1. tetragonal ordered BaZr0.5Ti0.5O3 [P4mm], -1.2% equibiaxial strain in (001): DFT (PBE) (remark: doubtful) electron effective mass m* 0.71 mₑ
2. monoclinic ordered Sn1.5Ge1.5N4 [Pm], -3% equibiaxial strain in (001): DFT (PBEsol) electron effective mass m* 0.18 mₑ
3. trigonal ordered MoS1.5Se0.5 [P3m1]: DFT-LDA electron effective mass m* 0.55 mₑ
4. orthorhombic Cl1 Li1 O2 Se2 [Imm2]: r2SCAN+D3(BJ) electron effective mass m* 1.60 mₑ
5. monoclinic Ge1 O6 Si2 [C2], uniaxially strained by -1.5% along [001]: DFT (PBE) electron effective mass m* 0.54 mₑ
6. cubic barium titanium oxide: DFT (PBEsol) electron effective mass m* 0.57 mₑ; vs observed: BaTiO3 (P4mm): electron mass = 6.5 m_e
7. monoclinic Al3 Ga2 In1 Sb6 [Cm]: DFT (PBEsol) electron effective mass m* 0.04 mₑ
8. tetragonal Cd1 O2 Sn1 [P4mm], pressure: 6 GPa: r2SCAN+rVV10 (remark: doubtful: the gap is so narrow that the bands may be inverted) electron effective mass m* 0.33 mₑ
9. rhombohedral zinc tin trioxide [R3c], -2.4% equibiaxial strain in (0001): PW91 electron effective mass m* 0.19 mₑ
10. tetragonal ordered Rb0.5K0.5PbCl3 [P4/mmm]: DFT-LDA electron effective mass m* 0.22 mₑ
11. trigonal ordered MoS1.5Se0.25Te0.25 [P3m1]: GFN1-xTB (tight binding) (remark: doubtful: it relaxed to a cell whose proportions differ from the given one's by over 8%) electron effective mass m* 0.87 mₑ
12. tetragonal Ag2 K1 P1 S4 [I-42m], (100) in-plane biaxial strain of +3%, no out-of-plane cell relaxation: DFT (PBE) electron effective mass m* 0.24 mₑ